DFT results

Q: What does PBE give for an In_Sc[0] center in monoclinic YSc2In2N5 [C2/m] (30-atom supercell, elemental reference states) (remark: doubtful: it includes the strain energy of another functional's geometry)?
A: The ΔEf is 4.70 eV.

Q: What does PET-MAD-S 1.6 (machine-learned potential) give for an In_Si[0] center (8-fold site) in tetragonal BaIn4Si3 [P4/mmm] (32-atom supercell, elemental reference states) (remark: doubtful: it relaxed to a cell whose proportions differ from the given one's by over 8%)?
A: The ΔEf is -1.07 eV.